compound  symmetry  theory  remark  E_f [eV/atom]
CrTiCN  P4mm  HSE06  doubtful: it includes the strain energy of another functional's geometry  -0.79